Q: What does HSE06-D3(BJ)//r²SCAN+rVV10 give for the etch step (*Si)(*SiH)2SiF + HF(g) → (*SiH)2SiF2 + *SiH (HF breaking the Si-Si back bond) on (110) surface of silicon with every outermost atom terminated by a single hydrogen atom (1.25 nm² cell) (remark: not checked against measurements)?
A: The adsorption energy before reaction (negative if bound) is -0.27 eV and the reaction energy (from the separated reactants to the product) is -0.78 eV.

Q: What does r²SCAN+rVV10 give for the etch step (*O)3Si(OCH3) + HCl(g) → (*O)3SiCl + CH3OH(g) (HCl replacing OCH3) on α-cristobalite SiO<sub>2</sub>(101) slab terminated by 4.9 single Si–OH groups per nm² of surface (1.63 nm² cell) (remark: not checked against measurements)?
A: The adsorption energy before reaction (negative if bound) is -0.50 eV, the reaction energy (from the separated reactants to the separated products) is 0.25 eV, the reaction energy (from the separated reactants to the adsorbed products, before desorption) is -0.08 eV and the desorption energy of the gaseous product is 0.33 eV.

Task: estimate the RPBE//r²SCAN+rVV10 result for the reaction O-H* + InMe2(dmp) → O-InMe(dmp)* + CH4 (first ligand exchange; dmp = 3-dimethylaminopropyl) on (010)-oriented β-Ga<sub>2</sub>O<sub>3</sub> with a hydroxylated surface, 5.8 terminal and 5.8 bridge-bonded OH per nm² (1.37 nm² cell) (remark: not checked against measurements).
Answer: adsorption energy before reaction (negative if bound) 0.57 eV and reaction energy (from the separated reactants to the separated products, at the best site found) -0.79 eV

Q: What does ωB97M-V//r²SCAN+rVV10 give for the reaction SiH2Cl2(g) → SiH2Cl* + Cl* (dissociative adsorption; SiH2Cl goes to the C atom and Cl to the Si atom) at an atom of a step's edge and a top atom bonded to it (bare Si and bare C) on stepped 4H-SiC(000-1) surface with bilayer steps, H-terminated except at the reaction site (2.62 nm² cell) (remark: not checked against measurements)?
A: The adsorption energy before reaction (negative if bound) is -0.56 eV and the reaction energy (from the separated reactants to the product) is -3.58 eV.

Task: estimate the HSE06-D3(BJ)//r²SCAN+rVV10 result for the reaction N-H* + GaMe3 → N-GaMe2* + CH4 (first ligand exchange) on AlN (10-10) facet with one Al–NH<sub>2</sub> bond per top Al and one N–H bond per top N (0.93 nm² cell) (remark: not checked against measurements).
Answer: adsorption energy before reaction (negative if bound) -1.13 eV, reaction energy (from the separated reactants to the separated products) -0.92 eV, reaction energy (from the separated reactants to the separated products, at the best site found) -1.91 eV and reaction energy (from the separated reactants to the adsorbed products, before desorption) -0.81 eV

Task: estimate the HSE06-D3(BJ)//r²SCAN+rVV10 result for the ligand transfer O* + SiF4 → O-SiF3* + F*, which hands F to a top Al atom (originally bonded to 3 O) on clean amorphous Al<sub>2</sub>O<sub>3</sub> surface (1.11 nm² cell) (remark: not checked against measurements; one patch of a glass that a learned potential made).
Answer: adsorption energy before reaction (negative if bound) -2.08 eV, reaction energy (from the separated reactants to the product) -2.13 eV and reaction energy (from the separated reactants to the product, at the best site found) -2.22 eV

Task: estimate the HSE06-D3(BJ)//r²SCAN+rVV10 with a ωB97M-V cluster correction result for the reaction Si-H* + MoO2Cl2 → Si-MoO2Cl* + HCl (ligand exchange on a hydrogen-ended surface) on (2×1)-reconstructed Si<sub>0.5</sub>Ge<sub>0.5</sub>(100) surface with each dimer atom capped by a single hydrogen atom (1.22 nm² cell) (remark: not checked against measurements; one random arrangement of the alloy).
Answer: adsorption energy before reaction (negative if bound) -0.62 eV, reaction energy (from the separated reactants to the separated products) 0.36 eV, reaction energy (from the separated reactants to the adsorbed products, before desorption) 0.07 eV and desorption energy of the gaseous product 0.29 eV

Task: estimate the RPBE//r²SCAN+rVV10 result for the reaction SiCl4(g) → SiCl3* + Cl* (dissociative adsorption) at two bonded surface atoms (bare Ge and bare Ge) on otherwise H-covered Ge(110) (1.36 nm² cell) (remark: not checked against measurements).
Answer: adsorption energy before reaction (negative if bound) 0.24 eV and reaction energy (from the separated reactants to the product) -0.26 eV

Q: What does RPBE//r²SCAN+rVV10 give for the reaction N-H* + Ti(OiPr)4 → N-Ti(OiPr)3* + iPrOH (first ligand exchange) on β-Si3N4(0001) with 6.0 NH2 and 6.0 NH per nm² (1.50 nm² cell) (remark: not checked against measurements)?
A: The adsorption energy before reaction (negative if bound) is 0.95 eV, the reaction energy (from the separated reactants to the separated products) is 0.88 eV, the reaction energy (from the separated reactants to the separated products, at the best site found) is 0.89 eV, the reaction energy (from the separated reactants to the adsorbed products, before desorption) is 1.65 eV and the desorption energy of the gaseous product is -0.77 eV.

Q: What does r²SCAN+rVV10 give for the reaction Hf(NMe2)4 → Hf(NMe2)3* + NMe2* (dissociative adsorption) on anatase-TiO<sub>2</sub> (101) surface without adsorbates (1.16 nm² cell) (remark: not checked against measurements)?
A: The adsorption energy before reaction (negative if bound) is -3.65 eV, the reaction energy (from the separated reactants to the product) is -2.97 eV and the reaction energy (from the separated reactants to the product, at the best site found) is -3.58 eV.

Q: What does r²SCAN+rVV10 give for the reaction BH3 → BH2* + H* (dissociative adsorption) on bare W(110) (1.13 nm² cell) (remark: not checked against measurements)?
A: The adsorption energy before reaction (negative if bound) is -3.45 eV, the reaction energy (from the separated reactants to the product) is -3.54 eV and the reaction energy (from the separated reactants to the product, at the best site found) is -3.85 eV.

Q: What does rev-vdW-DF2//r²SCAN+rVV10 give for the etch step *Hf + *OH + HF(g) → *Hf-F + H2O(g) (HF turning OH into H2O) on hydroxyl-terminated m-HfO<sub>2</sub>(-111) with 2.3 terminal and 2.3 bridging OH groups per nm² (1.31 nm² cell) (remark: not checked against measurements)?
A: The adsorption energy before reaction (negative if bound) is -0.47 eV, the reaction energy (from the separated reactants to the separated products) is -0.35 eV, the reaction energy (from the separated reactants to the separated products, at the best site found) is -0.52 eV and the reaction energy (from the separated reactants to the adsorbed products, before desorption) is -1.38 eV.

Q: What does rev-vdW-DF2//r²SCAN+rVV10 give for the reaction SiH2Cl2(g) → SiH2Cl* + Cl* (dissociative adsorption) at the two atoms of one dimer (bare Si and bare Si) on otherwise H-covered Si(001)-2×1, with one P atom in the nearest like top site that isn't bonded to the site (no H on P, 2.36 nm² cell) (remark: not checked against measurements)?
A: The adsorption energy before reaction (negative if bound) is -0.41 eV and the reaction energy (from the separated reactants to the product) is -2.25 eV.

Task: estimate the r²SCAN+rVV10 result for the reaction O-GaEt2* + H2O → O-GaEt(OH)* + C2H6 (co-reactant's ligand exchange; following O-H* + GaEt3 → O-GaEt2* + C2H6; the grafted Ga is bonded to two O of the surface) on OH-covered a-InGaZnO<sub>4</sub> with 6.9 OH nm⁻² (1.16 nm² cell) (remark: not checked against measurements; one patch of a glass that a learned potential made; other bonds change too).
Answer: adsorption energy before reaction (negative if bound) -0.89 eV

Task: estimate the HSE06-D3(BJ)//r²SCAN+rVV10 result for the reaction SiH4(g) → SiH3* + H* (dissociative adsorption) at the two atoms of one dimer (bare Si and bare Si) on adsorbate-free Si(001)-(2×1) with one Ga atom immediately below the reaction site (2.36 nm² cell) (remark: not checked against measurements).
Answer: adsorption energy before reaction (negative if bound) -0.50 eV and reaction energy (from the separated reactants to the product) -2.30 eV

Task: estimate the HSE06-D3(BJ)//r²SCAN+rVV10 result for the ligand transfer F* + HCl → Cl* + HF, which hands Cl to a top Al atom (originally bonded to 5 F) on (11-20) surface of α-AlF<sub>3</sub> (1.39 nm² cell) (remark: not checked against measurements).
Answer: adsorption energy before reaction (negative if bound) -0.76 eV, reaction energy (from the separated reactants to the separated products) 0.18 eV, reaction energy (from the separated reactants to the adsorbed products, before desorption) -0.93 eV and desorption energy of the gaseous product 1.12 eV

Q: What does HSE06-D3(BJ)//r²SCAN+rVV10 give for the etch step *PH + HBr(g) → Br (on 2 In) + *PH-H (HBr splitting its H-Br bond) on InP(100)-(2×2), ending in P dimers with one H each (1.39 nm² cell) (remark: not checked against measurements)?
A: The adsorption energy before reaction (negative if bound) is -0.53 eV and the reaction energy (from the separated reactants to the product) is -1.22 eV.

Task: estimate the rev-vdW-DF2//r²SCAN+rVV10 result for the etch step *Ga + *NH2 + HF(g) → *Ga-F + NH3(g) (HF turning NH2 into NH3; once the site has reacted with 1 HF) on (10-10)-oriented GaN with one Ga–OH bond per surface Ga and one N–H bond per surface N (0.99 nm² cell) (remark: not checked against measurements).
Answer: adsorption energy before reaction (negative if bound) -0.69 eV, reaction energy (from the separated reactants to the separated products) -0.10 eV, reaction energy (from the separated reactants to the separated products, at the best site found) -0.59 eV and reaction energy (from the separated reactants to the adsorbed products, before desorption) -0.52 eV